compound; system; theory; remark; ¹⁷O Fermi contact term [MHz]; ¹⁷O anisotropic hfi parameter (A∥ − a)/2 [MHz]; ¹⁷O NQCC [MHz]; local spin population from Voronoi analysis [electrons]
baddeleyite-type hafnium(IV) oxide; defect pair of barium incorporated on the hafnium sublattice and sulfur incorporated on the oxygen sublattice, charge +1, spin 1/2, on the O site with 3 Hf at a mean 2.08 Å, about C1 symmetry, nucleus: O with 1 S at 2.02 Å and 3 Hf at 2.14 to 2.22 Å, 2.02 Å from the atom with the most spin; PBEsol on HSE06 geometries; this charge is never the stable one; -28.7; -25.7; -3.58; 0.161